DFT results

Within LAK on r²SCAN geometries, an O atom (bonded to 4 Zn; to 5 Zn without the defect; 2.78 Å from the defect) at interstitial H (charge -1; as a hydroxyl; nearest metals Ga at 2.4 Å, Zn at 2.5 Å, Ga at 2.7 Å, In at 2.9 Å and Zn at 3.0 Å) in amorphous InGaZnO4 of low density (5.53 g/cm³) (remark: such values missed their lab check; a learned potential made the glass; metals trap two of the electrons, and in HSE06 such forms are almost never as stable as charge +1; includes a lasting rearrangement of the glass) is found to have a ¹⁷O quadrupole coupling constant (C_Q) of -2.59 MHz. Within LAK on r²SCAN geometries, an O atom (bonded to 2 In, 1 Ga and 1 Zn at 1.85 to 2.43 Å) in amorphous In-Ga-Zn oxide (In:Ga:Zn = 2:1:3) (defect-free, quenched sample 2) (remark: such values missed their lab check; a learned potential made the glass) is found to have a ¹⁷O quadrupole coupling constant (C_Q) of 2.30 MHz. An O atom (bonded to 3 Ga; 3.94 Å from the defect) at interstitial H (charge +1; as a hydroxyl; nearest metals Ga at 2.3 Å, Ga at 2.4 Å, Ga at 2.5 Å, In at 3.1 Å and In at 3.2 Å) in amorphous In-Ga oxide (In:Ga = 1:5) was studied in HSE06 on r²SCAN geometries (remark: such values missed their lab check; a learned potential made the glass), where its ¹⁷O quadrupole coupling constant (C_Q) equals 5.12 MHz. An O atom (bonded to 2 In and 1 Ga; 3.18 Å from the defect) at interstitial H (charge -1; as H on metal; nearest metals Ga at 1.8 Å, In at 2.0 Å, In at 2.7 Å, In at 3.0 Å and Ga at 3.0 Å) in amorphous In-Ga-Zn-O (In:Ga:Zn = 2:2:1) was studied in LAK on r²SCAN geometries (remark: such values missed their lab check; a learned potential made the glass; usually not the lowest form at this charge), where its ¹⁷O quadrupole coupling constant (C_Q) equals 4.60 MHz. Within HSE06 on r²SCAN geometries, an O atom (bonded to 2 In and 2 Zn; 3.28 Å from the defect) at interstitial H (charge -1; as H on metal; nearest metals Zn at 1.6 Å, Zn at 1.7 Å, In at 3.0 Å, Zn at 3.3 Å and In at 3.4 Å) in non-crystalline In-Zn oxide of metal composition In:Zn = 2:1 (remark: such values missed their lab check; a learned potential made the glass; usually not the lowest form at this charge) is found to have a ¹⁷O quadrupole coupling constant (C_Q) of 2.69 MHz. Within HSE06 on r²SCAN geometries, an O atom (bonded to 1 In and 2 Ga; 3.70 Å from the defect) at interstitial H (charge +1; as a hydroxyl; nearest metals Zn at 2.3 Å, Zn at 2.3 Å, In at 2.6 Å, Ga at 2.8 Å and In at 3.0 Å) in amorphous In-Ga-Zn-O (In:Ga:Zn = 2:1:1) (remark: such values missed their lab check; a learned potential made the glass) is found to have a ¹⁷O quadrupole coupling constant (C_Q) of 5.93 MHz. An O atom (bonded to 1 In and 3 Ga; 3.13 Å from the defect) at an O vacancy holding one H (charge -1; as H on metal; the missing O was bonded to 1 In and 2 Ga; nearest metals In at 1.6 Å, Ga at 1.7 Å, Ga at 2.0 Å, Zn at 3.4 Å and In at 3.8 Å) in amorphous In-Ga-Zn-O (In:Ga:Zn = 1:2:1) was studied in HSE06 on r²SCAN geometries (remark: such values missed their lab check; a learned potential made the glass; metals trap two of the electrons, and in HSE06 such forms are almost never as stable as charge +1), where its ¹⁷O quadrupole coupling constant (C_Q) equals -3.70 MHz. Within HSE06 on r²SCAN geometries, an O atom (bonded to 2 Ga and 1 Zn; 3.62 Å from the defect) at interstitial H (charge +1; as a hydroxyl; nearest metals Zn at 2.4 Å, Zn at 2.5 Å, Ga at 2.6 Å, Zn at 2.7 Å and In at 2.7 Å) in amorphous In-Ga-Zn-O (In:Ga:Zn = 1:3:2) (remark: such values missed their lab check; a learned potential made the glass; the sign means little, as η is near 1) is found to have a ¹⁷O quadrupole coupling constant (C_Q) of -2.65 MHz. Within r²SCAN, an O atom (neighbours Zn at 1.92 Å (which has 4 O), In at 2.18 Å (6 O), In at 2.23 Å (5 O), In at 2.38 Å (3 O); 3.76 Å from the defect) at an O vacancy (charge 0; the missing O was bonded to 2 In and 1 Zn; nearest metals In at 1.7 Å, Zn at 2.0 Å, In at 2.2 Å, In at 3.1 Å and Zn at 3.8 Å) in amorphous In-Zn oxide (In:Zn = 1:1) (remark: such values missed their lab check; a learned potential made the glass) is found to have a ¹⁷O quadrupole coupling constant (C_Q) of -1.46 MHz and an electric-field-gradient (EFG) asymmetry η of 0.10. Within HSE06 on r²SCAN geometries, an O atom (of a hydroxyl; neighbours In at 2.16 Å (which has 6 O), In at 2.17 Å (6 O), Zn at 2.25 Å (5 O); H at 0.981 Å; 0.98 Å from the defect) at interstitial H (charge -1; as a hydroxyl; nearest metals Zn at 2.2 Å, In at 2.5 Å, In at 2.7 Å, Ga at 3.3 Å and Ga at 3.3 Å) in amorphous In-Ga-Zn oxide (In:Ga:Zn = 3:1:2) (remark: such values missed their lab check; a learned potential made the glass; the structure isn't a minimum in HSE06; it may ionize in a larger cell; metals trap two of the electrons, and in HSE06 such forms are almost never as stable as charge +1; includes a lasting rearrangement of the glass) is found to have a ¹⁷O quadrupole coupling constant (C_Q) of -5.41 MHz and an electric-field-gradient (EFG) asymmetry η of 0.70. Within r²SCAN, an O atom (bonded to 3 In and 1 Ga; 3.40 Å from the defect) at an O vacancy (charge +2; the missing O was bonded to 1 In and 2 Ga; nearest metals Ga at 2.1 Å, In at 2.3 Å, Ga at 2.8 Å, In at 3.4 Å and Ga at 3.4 Å) in non-crystalline In-Ga oxide of metal composition In:Ga = 3:1 (remark: such values missed their lab check; a learned potential made the glass; includes a lasting rearrangement of the glass) is found to have a ¹⁷O quadrupole coupling constant (C_Q) of -2.95 MHz and an electric-field-gradient (EFG) asymmetry η of 0.84. An O atom (bonded to 1 In and 3 Zn; 2.80 Å from the defect) at an O vacancy holding one H (charge +1; as H on metal; the missing O was bonded to 1 In and 3 Zn; nearest metals Zn at 1.7 Å, Zn at 1.9 Å, In at 2.2 Å, Zn at 2.5 Å and Ga at 3.6 Å) in amorphous In-Ga-Zn-O (In:Ga:Zn = 1:1:4) was studied in HSE06 on r²SCAN geometries (remark: such values missed their lab check; a learned potential made the glass), where its ¹⁷O quadrupole coupling constant (C_Q) equals -1.45 MHz.